DFT results

| crystal | space group | case | theory | remark | result |
|---|---|---|---|---|---|
| Mg2LaPt | Cmcm | - | HSE06 hybrid DFT | - | bulk modulus B 63 GPa |
| ZnLi₂GeO₄ | Pmn2₁ | neutral antisite germanium on the zinc sublattice, pure-element reservoirs, 32-atom supercell | DFT (PBEsol) | - | defect formation enthalpy ΔH_f 1.95 eV |
| PdNdSb₂ | P4/nmm | platinum at the palladium position, doped with 25% platinum | DFT (PBEsol) | doubtful: the k-mesh, or the interpolation on it, may be too coarse | total magnetization of the cell 13.59 μB |
| TiTa₆C₇ | R-3m | molybdenum at the tantalum position (site 3 of 3), doped with 5.56% molybdenum | MS-B86bl | - | N(E) within ~0.4 eV of E_F 0.311 states/eV per atom |
| Al₂GeTe(110) surface | I-42d | 6.3 Å thick film | SCAN | doubtful: the gap is so narrow that the bands may be crossed or inverted | calculated energy band gap 0.09 eV |
| Al₃Np | Pm-3m | niobium at the neptunium position, substitution level 1/8 | TASK | not the ground state | N(E) within ~0.4 eV of E_F 0.832 states/eV per atom; spin polarization near E_F 65.99 %; total magnetization of the cell 29.7 μB; max. atomic spin moment m_s 3.923 μB |
| Zn₃MgCdO₅ | P1 | - | DFT (PBEsol) | - | atomic volume 12.6 Å³/atom |
| Mo₅Nb | C2/m | - | DFT (PBEsol) | - | N(E) within ~0.4 eV of E_F 0.567 states/eV per atom; shear modulus (VRH average) 119.3 GPa; Young's modulus E in the Hill approximation 311.1 GPa; ν_H 0.304; v_L (polycrystal) 6.467 km/s; polycrystalline shear wave velocity 3.430 km/s |